Calculated properties

Within r2SCAN+U ΔSCF estimate, scaled to measurement, CaAlSiN3 in Cc is found to have an estimated energy of the first 4f–5d absorption band of Eu²⁺ of 2.24 eV.